Calculated properties

formula & space group & case & functional & remark & maximum zone-center phonon frequency (no LO-TO splitting) [cm⁻¹] \\
\hline
P4Se3 & Pnma & - & r2SCAN+D3(BJ) & without LO-TO splitting & 492 \\
Sc4GaAs5 & Imm2 & in the unit cell of In4GaAs5 & PET-OMat-S (machine-learned potential) & without LO-TO splitting & 265 \\
AgNCO & Cmcm & (010)-plane biaxial strain: +1.6% & r2SCAN+D3(BJ) & without LO-TO splitting & 2174 \\
CaZn2SO6 & R-3 & - & MACE-MPA-0+D3(BJ) (machine-learned potential) & without LO-TO splitting & 671 \\
AuZn5 & P-62m & - & DFT-HSE06 & without LO-TO splitting & 201 \\
Sc2SiGeS6 & R3 & - & DFT (LDA) & without LO-TO splitting & 514 \\
CaCu2Sn & P4/mmm & - & PET-OMat-S (machine-learned potential) & without LO-TO splitting & 226 \\
LuTi2TaO8 & I-4m2 & - & PET-OMat-S+D3(BJ) (machine-learned potential) & without LO-TO splitting & 901 \\